Simulation summary

Q: What does DFT-PBEsol give for the Mo solute atom at the (111) surface of Ir in Fm-3m (unreconstructed, with the B step (close-packed, with a triangular microfacet), on the vicinal (332) surface with terraces 12.5 Å wide, one Mo per 8.1 Å of step) (remark: the same calculation in r2SCAN+rVV10 missed its lab check)?
A: The binding energy to the step (from its best terrace site to its best step site, positive if it gathers at steps) is 0.33 eV, the change in the step energy per length (on moving the Mo from the terrace to the step) is -40 meV/Å, the log10 of the ratio of its best step site's occupancy to its best terrace site's (dilute Boltzmann estimate at 25 °C) is 5.6, the log10 of the ratio of its best step site's occupancy to its best terrace site's (dilute Boltzmann estimate at 200 °C) is 3.5 and the log10 of the ratio of its best step site's occupancy to its best terrace site's (dilute Boltzmann estimate at 400 °C) is 2.5.

Q: What does DFT-PBEsol give for the Si solute atom at the (111) surface of Al in Fm-3m (unreconstructed, with the B step (close-packed, with a triangular microfacet), on the vicinal (332) surface with terraces 13.1 Å wide, one Si per 8.5 Å of step) (remark: the same calculation in r2SCAN+rVV10 missed its lab check; sensitive to the k-mesh)?
A: The binding energy to the step (from its best terrace site to its best step site, positive if it gathers at steps) is 0.25 eV, the change in the step energy per length (on moving the Si from the terrace to the step) is -30 meV/Å, the log10 of the ratio of its best step site's occupancy to its best terrace site's (dilute Boltzmann estimate at 25 °C) is 4.3, the log10 of the ratio of its best step site's occupancy to its best terrace site's (dilute Boltzmann estimate at 200 °C) is 2.7 and the log10 of the ratio of its best step site's occupancy to its best terrace site's (dilute Boltzmann estimate at 400 °C) is 1.9.

Task: estimate the RPBE on rescaled PBEsol geometries result for the Pt solute atom at the (110) surface of Mo in Im-3m (unreconstructed, with the step along [1-11], on the vicinal (5 4 -1) surface with terraces 11.5 Å wide, one Pt per 8.1 Å of step) (remark: the same calculation in r2SCAN+rVV10 missed its lab check).
Answer: binding energy to the step (from its best terrace site to its best step site, positive if it gathers at steps) 0.24 eV, change in the step energy per length (on moving the Pt from the terrace to the step) -29 meV/Å, log10 of the ratio of its best step site's occupancy to its best terrace site's (dilute Boltzmann estimate at 25 °C) 4.0, log10 of the ratio of its best step site's occupancy to its best terrace site's (dilute Boltzmann estimate at 200 °C) 2.5 and log10 of the ratio of its best step site's occupancy to its best terrace site's (dilute Boltzmann estimate at 400 °C) 1.8

Q: What does DFT-PBEsol give for an atomic H adsorbate on the (111)-oriented surface of Co in Fm-3m (unreconstructed, with the B step (close-packed, with a triangular microfacet), on the vicinal (332) surface with terraces 11.3 Å wide, one H per 7.3 Å of step) (remark: the same calculation in r2SCAN+rVV10 missed its lab check; the binding is too near zero to tell its sign)?
A: The binding energy to the step (from its best terrace site to its best step site, positive if it gathers at steps) is 0.04 eV, the change in the step energy per length (on moving the H from the terrace to the step) is -5 meV/Å, the log10 of the ratio of its best step site's occupancy to its best terrace site's (dilute Boltzmann estimate at 25 °C) is 0.6, the log10 of the ratio of its best step site's occupancy to its best terrace site's (dilute Boltzmann estimate at 200 °C) is 0.4 and the log10 of the ratio of its best step site's occupancy to its best terrace site's (dilute Boltzmann estimate at 400 °C) is 0.3.